Calculated properties

formula & symmetry & system & functional & remark & result \\
\hline
β-silicon nitride & P6$_3$/m, #176 & Ge dopant on a Si site paired with the H interstitial, charge -1, Cs symmetry, local vibrational mode: the highest of 2, mainly a stretch of N-H & r2SCAN meta-GGA & - & v = 0 → 1 transition wavenumber in this mode's one-dimensional anharmonic potential 3392 1/cm; anharmonic wavenumber of the first overtone 6635 1/cm; ν$_{anh}$(0→1) with D replacing H 2505 1/cm; anharmonic H/D frequency ratio 1.354; relative frequency shift due to anharmonicity Δν$_{anh}$/ν$_{harm}$ -4.1 % \\
zinc selenide (ZnSe) & - & H interstitial, charge +1, C3v symmetry, local vibrational mode: the highest of 2, mainly a stretch of Se-H & r2SCAN meta-GGA & - & v = 0 → 1 transition wavenumber in this mode's one-dimensional anharmonic potential 2215 1/cm; anharmonic wavenumber of the first overtone 4340 1/cm; ν$_{anh}$(0→1) with D replacing H 1595 1/cm; anharmonic H/D frequency ratio 1.388; relative frequency shift due to anharmonicity Δν$_{anh}$/ν$_{harm}$ -4.4 % \\
gallium nitride (GaN) & - & H interstitial paired with a native N interstitial, charge +1, C1 symmetry, local vibrational mode: the highest of 7, mainly a stretch of N-H & r2SCAN meta-GGA & - & v = 0 → 1 transition wavenumber in this mode's one-dimensional anharmonic potential 2984 1/cm; anharmonic wavenumber of the first overtone 5770 1/cm; ν$_{anh}$(0→1) with D replacing H 2216 1/cm; anharmonic H/D frequency ratio 1.347; relative frequency shift due to anharmonicity Δν$_{anh}$/ν$_{harm}$ -6.0 % \\
sinoite (disilicon dinitride oxide) & - & antisite O on the N sublattice paired with the H interstitial, charge 0, C1 symmetry, local vibrational mode: the highest of 2, mainly a stretch of Si-H & r2SCAN meta-GGA & - & v = 0 → 1 transition wavenumber in this mode's one-dimensional anharmonic potential 2309 1/cm; anharmonic wavenumber of the first overtone 4566 1/cm; ν$_{anh}$(0→1) with D replacing H 1669 1/cm; anharmonic H/D frequency ratio 1.384; relative frequency shift due to anharmonicity Δν$_{anh}$/ν$_{harm}$ -2.3 % \\
wurtzite ZnO & P63mc & Ag on Zn's site next to interstitial H, charge 0, Cs symmetry, local vibrational mode: the highest of 4, mainly a stretch of O-H & r2SCAN meta-GGA & - & v = 0 → 1 transition wavenumber in this mode's one-dimensional anharmonic potential 3150 1/cm; anharmonic wavenumber of the first overtone 6083 1/cm; ν$_{anh}$(0→1) with D replacing H 2336 1/cm; anharmonic H/D frequency ratio 1.348; relative frequency shift due to anharmonicity Δν$_{anh}$/ν$_{harm}$ -6.7 % \\
4H-silicon carbide & P6$_3$mc, #186 & Cl dopant on a C site paired with the H interstitial, 4H polytype, charge +1, C1 symmetry, local vibrational mode: the highest of 3, mainly a stretch of Si-H & r2SCAN meta-GGA & - & v = 0 → 1 transition wavenumber in this mode's one-dimensional anharmonic potential 2263 1/cm; anharmonic wavenumber of the first overtone 4482 1/cm; ν$_{anh}$(0→1) with D replacing H 1629 1/cm; anharmonic H/D frequency ratio 1.389; relative frequency shift due to anharmonicity Δν$_{anh}$/ν$_{harm}$ -2.0 % \\
germanium (Ge) & - & Sb on a lattice site paired with the H interstitial, at the measured lattice, charge 0, C3v symmetry, local vibrational mode: the highest of 2, mainly a stretch of Ge-H & r2SCAN meta-GGA & the cell may be too small & v = 0 → 1 transition wavenumber in this mode's one-dimensional anharmonic potential 1643 1/cm; anharmonic wavenumber of the first overtone 3202 1/cm; ν$_{anh}$(0→1) with D replacing H 1185 1/cm; anharmonic H/D frequency ratio 1.387; relative frequency shift due to anharmonicity Δν$_{anh}$/ν$_{harm}$ -5.0 % \\
α-quartz silica & P3$_2$21, #154 & Ga dopant on a Si site paired with the H interstitial, charge 0, C1 symmetry, local vibrational mode: the only one, mainly a stretch of O-H & r2SCAN meta-GGA & - & v = 0 → 1 transition wavenumber in this mode's one-dimensional anharmonic potential 3322 1/cm; anharmonic wavenumber of the first overtone 6425 1/cm; ν$_{anh}$(0→1) with D replacing H 2460 1/cm; anharmonic H/D frequency ratio 1.350; relative frequency shift due to anharmonicity Δν$_{anh}$/ν$_{harm}$ -5.7 % \\
zinc-blende SiGe & - & H interstitial paired with the H interstitial, an ordered alloy, charge 0, C2v symmetry, local vibrational mode: the highest of 4, mainly a stretch of H-H & r2SCAN meta-GGA & - & v = 0 → 1 transition wavenumber in this mode's one-dimensional anharmonic potential 3561 1/cm; anharmonic wavenumber of the first overtone 6768 1/cm; anharmonic v = 0 → 1 transition wavenumber on deuteration of both H sites 2590 1/cm; anharmonic H/D frequency ratio 1.375; relative frequency shift due to anharmonicity Δν$_{anh}$/ν$_{harm}$ -8.6 % \\